Simulation summary

Crystal, System, Theory, Remark, Result
(0001) face of beta-Si₃N₄ bearing 6.0 chlorine atoms and 6.0 NH groups per square nanometer, "etch step (*N)2(*NH)SiCl + HF(g) + NH3(g) → (*N)2(*NH)SiF + HCl(g) + NH3(g) (HF replacing Cl, with NH3 as the proton's relay), supercell cross-section 1.50 nm²", HSE06-D3(BJ)//r2SCAN+rVV10 with a ωB97M-V cluster correction, r2SCAN+rVV10 missed its lab check on barriers; a higher saddle may lie on the way; the saddle covers only a later part of the step, "forward barrier from the adsorbed state 0.89 eV; TS energy relative to isolated reactants 0.11 eV; overall activation energy (maximum energy rise from any state to any later state, desorption included) 0.89 eV"
one Mg atom on free-standing monolayer 1H-WSe2 with O in place of one Se of the upper face, where it lands from above, r2SCAN+rVV10, -, q_Bader(Mg) 0.72 e; site-projected moment of Mg (Hirshfeld scheme) 0.00 μ_B; net spin moment 0 μ_B; r_min(Mg–O) 2.03 Å